## BaICl (Pnma, no. 62)
DFT-PBE results
formation enthalpy: -2.3 eV atom⁻¹